DFT results

r2SCAN gives Sc₃₆CP₁₂S₂₄ (Pmm2, No. 25) (treated as non-magnetic) a volume of 18.1 Å³/atom.

r2SCAN predicts that Hf₃Zr₆O (Cmc2₁, No. 36) (remark: metallic, and in good metals electrons carry most of the heat) has a Debye mean of the sound speeds of 2.92 km/s, a highest sound speed in any direction of 4.92 km/s, a lowest sound speed in any direction of 2.52 km/s, an acoustic impedance of a polycrystal of 40.9 MRayl and a least lattice thermal conductivity at 300 K by Cahill's model of 0.68 W/(m K).

r2SCAN predicts that a Sc₂ZrCo(001) slab (Cmcm, No. 63) (treated as non-magnetic) has a surface energy of 1.41 J/m2.

a hydrogen-like model (on r2SCAN's band mass) predicts that a titanium-on-scandium substitution in YScN₂ (R3̄m, No. 166) (remark: a hydrogen-like estimate) has a defect's donor level by HSE06, below the conduction-band bottom of 0.00 eV and a defect's deepest level by HSE06, from the nearer band edge of 0.00 eV.